Compound & Symmetry & Theory & V/N [Å3/atom] \\
\hline
intermetallic Ta$_5$Pd & P4/mmm & SevenNet-0 (machine-learned potential) & 17.8 \\